Simulation summary

A neutral missing Al atom (VAl) (site 1 of 3) in Al2CuTi3 in P2/m, monoclinic (supercell of 24 atoms) was studied in DFT-LDA, where its electronic DOS in a window of about ±0.4 eV centered on the Fermi energy equals 1.082 states/eV per atom.